Mn2FeNi2 (C2/m) | PBEsol | volume: 10.6 Å^3/atom
Co1 Ir2 Ta1 (No. 40) | HSE06 | volume: 13.8 Å^3/atom